Q: What does EAM (force field) give for CoAl (Pmmn, orthorhombic) (remark: doubtful: it relaxed to a cell whose proportions differ from the given one's by over 8%)?
A: The frequency of the lowest Γ-point optical mode (negative values denote imaginary frequencies) is 122.0 cm-1.

Q: What does SG4 give for Sc3Ru2Al (P4/mmm, tetragonal)?
A: The DOS near EF (about ±0.2 eV) is 0.513 states/eV per atom, the Voigt–Reuss–Hill shear modulus is 59.56 GPa, the VRH-averaged elastic modulus E is 153.4 GPa, the elastic modulus C11 is 217.5 GPa, the elastic modulus C12 is 79.55 GPa and the elastic modulus C13 is 86.37 GPa.

Task: estimate the PET-OMat-S (machine-learned potential) result for HfZr5AuSn (Pmm2).
Answer: enthalpy of formation -0.37 eV/atom

Q: What does r2SCAN give for InGa5ScSb7 (R3m) (on the lattice of InGa5AlSb7)?
A: The computed energy gap is 0.38 eV.

Q: What does PET-OMat-S (machine-learned potential) give for MgSnO3 (P21/m) (-1.6% uniaxial strain along [010])?
A: The V/N is 13.5 A^3/atom.

Task: estimate the DD-PBE0 result for BaLaAgS2Se (Cmcm, orthorhombic).
Answer: computed energy gap 2.76 eV

Task: estimate the r2SCAN+D3(BJ) result for ScSbSe3 (P21/m, monoclinic) (-1% uniaxial strain along [100]) (remark: without LO-TO splitting).
Answer: maximum zone-center phonon frequency (no LO-TO splitting) 269 cm-1

Q: What does PBEsol give for LaAg4In2 (I4/mmm, tetragonal)?
A: The enthalpy of formation is -0.25 eV/atom.

Q: What does MGGAC give for TiPtNiZn (I-4m2, tetragonal) (remark: doubtful: the average over energy may be far from the value at the Fermi level itself, and can even change the other way)?
A: The DOS near EF (about ±0.2 eV) is 0.469 states/eV per atom.

Q: What does HSE06 give for SnGe5S2Te4 (Cm, monoclinic) (-1% uniaxial strain along [100])?
A: The computed smallest direct gap is 0.814 eV, the strain-induced change in total energy is 0.397 meV atom⁻¹ and the σ_uniaxial (tensile > 0) is -0.486 GPa.

Task: estimate the PET-OMAD-S (machine-learned potential) result for MoAs2 (C2/m, monoclinic).
Answer: bulk modulus B0 144 GPa

Q: What does LDA give for MgSnN2 (I-42d, tetragonal)?
A: The directionally averaged hole effective mass (harmonic mean) is 0.356 m₀.